Simulation summary

TiVGe₂Si₂ (F222, No. 22), neutral vacancy on the Ge sublattice (v_Ge), 36-atom supercell, elemental reference states; DFT (r2SCAN); formation enthalpy: 1.17 eV